Within r2SCAN+rVV10, Sn2CdO2BrCl [Cm, #8] is found to have an O 2p electron count per atom (filled states) of 5.0, a VBM-referenced center of mass of the occupied O 2p partial DOS of -3.71 eV, a Br 4p electron count per atom (filled states) of 5.5, a VBM-referenced center of mass of the occupied Br 4p partial DOS of -2.46 eV, a Cl 3p electron count per atom (filled states) of 5.6 and a VBM-referenced center of mass of the occupied Cl 3p partial DOS of -2.92 eV.
ScMnCsS3 [Cmcm, #63] was studied in r2SCAN+rVV10, where its Cs 5p electron count per atom (filled states) equals 6.0, its VBM-referenced center of mass of the occupied Cs 5p partial DOS equals -8.14 eV, its Mn 3d electron count per atom (filled states) equals 5.4, its VBM-referenced center of mass of the occupied Mn 3d partial DOS equals -2.40 eV, its Sc 3d electron count per atom (filled states) equals 1.6 and its S 3p electron count per atom (filled states) equals 5.0.
Within r²SCAN, Gd2O2(CO3) [Ama2] is found to have an O 2p electron count per atom (filled states) of 4.8 and a VBM-referenced center of mass of the occupied O 2p partial DOS of -2.42 eV.
Within r2SCAN+rVV10, SmDyNCl3 [C2/m] is found to have a Sm 5d electron count per atom (filled states) of 1.5, a VBM-referenced center of mass of the occupied Sm 5d partial DOS of -2.81 eV, a Dy 5d electron count per atom (filled states) of 1.6, a VBM-referenced center of mass of the occupied Dy 5d partial DOS of -2.89 eV, a N 2p electron count per atom (filled states) of 4.1 and a VBM-referenced center of mass of the occupied N 2p partial DOS of -1.09 eV.
Within r²SCAN, Zn3Pd4La2Ge [P-4m2, #115] is found to have a La 5d electron count per atom (filled states) of 2.2, a DOS-weighted average of E − EF over occupied La 5d states of -2.46 eV, a La 4f electron count per atom (filled states) of 0.2, a DOS-weighted average of E − EF over occupied La 4f states of -1.93 eV, a Pd 4d electron count per atom (filled states) of 9.4 and a DOS-weighted average of E − EF over occupied Pd 4d states of -3.27 eV.
CaTlSbI6 [P312, #149] was studied in r2SCAN+rVV10, where its I 5p electron count per atom (filled states) equals 5.4 and its VBM-referenced center of mass of the occupied I 5p partial DOS equals -1.71 eV.
PaK2TeO6 [P4mm, #99] was studied in r²SCAN, where its K 3p electron count per atom (filled states) equals 6.0, its DOS-weighted average of E − EF over occupied K 3p states equals -13.47 eV, its Pa 6d electron count per atom (filled states) equals 1.7, its DOS-weighted average of E − EF over occupied Pa 6d states equals -4.68 eV, its Pa 5f electron count per atom (filled states) equals 1.5 and its DOS-weighted average of E − EF over occupied Pa 5f states equals -3.60 eV.
PuCs4O5 [I4, #79] was studied in r2SCAN+U, where its Cs 5p electron count per atom (filled states) equals 5.9, its VBM-referenced center of mass of the occupied Cs 5p partial DOS equals -8.12 eV, its Pu 6d electron count per atom (filled states) equals 1.7, its VBM-referenced center of mass of the occupied Pu 6d partial DOS equals -2.90 eV, its Pu 5f electron count per atom (filled states) equals 4.7 and its VBM-referenced center of mass of the occupied Pu 5f partial DOS equals -1.87 eV.
Within r²SCAN, LaRuIn4 [Pmma] is found to have an In 5s electron count per atom (filled states) of 1.0, a DOS-weighted average of E − EF over occupied In 5s states of -5.61 eV, an In 5p electron count per atom (filled states) of 2.0 and a DOS-weighted average of E − EF over occupied In 5p states of -2.92 eV.
Within r²SCAN, TaTi2Zr3N6 [C2/m, #12] is found to have a Zr 4d electron count per atom (filled states) of 2.5, a DOS-weighted average of E − EF over occupied Zr 4d states of -4.45 eV, a Ti 3d electron count per atom (filled states) of 2.5, a DOS-weighted average of E − EF over occupied Ti 3d states of -3.74 eV, a Ta 5d electron count per atom (filled states) of 3.2 and a DOS-weighted average of E − EF over occupied Ta 5d states of -4.70 eV.
Within r²SCAN, AuPtSr3 [Cmmm, #65] is found to have a Pt 5d electron count per atom (filled states) of 9.6, a DOS-weighted average of E − EF over occupied Pt 5d states of -2.81 eV, an Au 5d electron count per atom (filled states) of 9.9 and a DOS-weighted average of E − EF over occupied Au 5d states of -4.32 eV.
Pt3RhB2 [Pm, #6] was studied in r²SCAN, where its Rh 4d electron count per atom (filled states) equals 8.3, its DOS-weighted average of E − EF over occupied Rh 4d states equals -2.86 eV, its Pt 5d electron count per atom (filled states) equals 8.9, its DOS-weighted average of E − EF over occupied Pt 5d states equals -3.99 eV, its B 2p electron count per atom (filled states) equals 2.5 and its DOS-weighted average of E − EF over occupied B 2p states equals -5.54 eV.